DFT results

- Si substituting for Al at the 180° domain wall on (21-30) in wurtzite AlN, IDB* with kinks every 2½ cells, wall stepping by motion of these kinks, -2% biaxial strain perpendicular to the polar axis, charge state +1, one defect per 81 Å² of wall area: LDA on r2SCAN+rVV10 geometries (remark: not checked against measurements; uncorrected for its images' field, which can attract the wall) domain-wall binding energy of the defect (positive = bound) 0.103 eV, abs(ΔE) between the two domains 0.000 eV
- 180° domain wall on (100) in ferroelectric orthorhombic Pca2_1 Hf0.5Zr0.5O2 with La substituted for Hf at the wall, tetragonal pattern unchanged across the wall, polar layers unshifted, cations ordered in alternating planes ⊥ c, charge q = -1, defect position (0, 0, 0) in nonpolar parent-cell coordinates, wall area 51 Å²/defect: HSE06 on r2SCAN+rVV10 geometries (remark: not checked against measurements; the fixed cell favours places midway through a step; uncorrected for its images' field, which can attract the wall) domain-wall binding energy of the defect (positive = bound) 0.076 eV
- V_O at the 180° (010) domain wall in orthorhombic Pca2_1 Hf0.5Zr0.5O2, with the tetragonal pattern reversed and the polar layers in register, which is locally Pbca, cations ordered in planes that alternate along c, charge +1, defect at (0.25, 0.75, 0.25) of the non-polar parent's cell, 3-fold O site, one defect per 53 Å² of wall: LDA on r2SCAN+rVV10 geometries (remark: not checked against measurements; uncorrected for its images' field, which can attract the wall) domain-wall binding energy of the defect (positive = bound) 0.004 eV, abs(ΔE) between the two domains 0.000 eV
- La in place of Hf paired with a vacancy of O at the 180° domain wall on (100) in polar orthorhombic (Pca21) HfO2, with the tetragonal pattern kept and the polar layers in register, charge +1, defect at (0.5, 0, 0.5) and (0.25, -0.25, 0.25) of the non-polar parent's cell, 3-fold O site, one defect per 51 Å² of wall: LDA on r2SCAN+rVV10 geometries (remark: not checked against measurements; the defect changes its form as the wall passes; a layer can be half reversed, so the wall's places are only nominal; the wall slides freely from some places; the fixed cell favours places midway through a step; uncorrected for its images' field, which can attract the wall) domain-wall binding energy of the defect (positive = bound) 0.340 eV
- Sc in place of Ga paired with Sc in place of Ga at the 180° domain wall on (10-10) in wurtzite GaN, the zigzag inversion boundary IDB*, charge 0, defect at (0.333, 0.667, 0) and (-0.333, 0.333, -0.5) of the non-polar parent's cell, one defect per 99 Å² of wall: r2SCAN on r2SCAN+rVV10 geometries (remark: not checked against measurements) domain-wall binding energy of the defect (positive = bound) 0.222 eV, abs(ΔE) between the two domains 0.000 eV
- As substituting for N at the 180° domain wall on (10-10) in wurtzite AlN, IDB* zigzag inversion boundary, net charge 0 on the defect, defect density on the wall 1 per 185 Å²: HSE06 on r2SCAN+rVV10 geometries (remark: not checked against measurements; a deeper place may be missing) domain-wall binding energy of the defect (positive = bound) 0.050 eV
- Y on the Hf sublattice paired with a missing O atom at the 180° ferroelectric domain wall on (010) in polar orthorhombic (Pca2₁) HfO2, Pbca-like wall with tetragonal mode reversed and polar layers in registry, q = +1, defect pair at (0, 0, 0) and (0.25, -0.25, -0.25) in the nonpolar parent cell, 3-fold coordinated O site, one pair per 53 Å² of wall: PBEsol on r2SCAN+rVV10 geometries (remark: not checked against measurements; the defect partly reverses its neighbours; the defect changes its form as the wall passes; a layer can be half reversed, so the wall's places are only nominal; uncorrected for its images' field, which can attract the wall) domain-wall binding energy of the defect (positive = bound) -0.053 eV
- Gd in place of Al at the 180° domain wall on (10-10) in wurtzite AlN, the zigzag inversion boundary IDB*, charge 0, one defect per 93 Å² of wall: LDA on r2SCAN+rVV10 geometries (remark: not checked against measurements) domain-wall binding energy of the defect (positive = bound) 0.028 eV, abs(ΔE) between the two domains 0.000 eV
- Zn substituting for Al at the 180° domain wall on (11-20) in wurtzite AlN, armchair polarity inversion boundary, -1 charge state, one defect for every 107 Å² of boundary: PBEsol on r2SCAN+rVV10 geometries (remark: not checked against measurements; uncorrected for its images' field, which can attract the wall) domain-wall binding energy of the defect (positive = bound) 0.012 eV, abs(ΔE) between the two domains 0.000 eV
- 180° domain wall on (010) in ferroelectric orthorhombic Pca2_1 ZrO2 with Si substituted for Zr at the wall, unflipped tetragonal distortion, zero polar-layer shift across the wall, q = 0, defect at x = 0, y = 0, z = 0 of the nonpolar parent cell, areal density 1/(54 Å²) on the wall: r2SCAN on r2SCAN+rVV10 geometries (remark: not checked against measurements; the defect partly reverses its neighbours; the wall slides freely from some places; the wall is held partway through a step, so it depends on the defects' spacing) domain-wall binding energy of the defect (positive = bound) 0.819 eV
- N in place of O at the 180° domain wall on (010) in polar orthorhombic (Pca21) Hf0.5Zr0.5O2, with the tetragonal pattern reversed and the polar layers in register, which is locally Pbca, cations ordered in planes that alternate along c, at +1% biaxial strain across the polar axis, charge -1, defect at (0.25, 0.25, 0.25) of the non-polar parent's cell, 4-fold O site, one defect per 53 Å² of wall: HSE06 on r2SCAN+rVV10 geometries (remark: not checked against measurements; uncorrected for its images' field, which can attract the wall) domain-wall binding energy of the defect (positive = bound) 0.046 eV, abs(ΔE) between the two domains 0.006 eV
- B in place of Al paired with Sc in place of Al at the 180° domain wall on (11-20) in wurtzite AlN, the armchair inversion boundary, charge 0, defect at (0.333, 0.667, 0) and (-0.333, 0.333, -0.5) of the non-polar parent's cell, one defect per 107 Å² of wall: PBEsol on r2SCAN+rVV10 geometries (remark: not checked against measurements) domain-wall binding energy of the defect (positive = bound) 0.111 eV, abs(ΔE) between the two domains 0.084 eV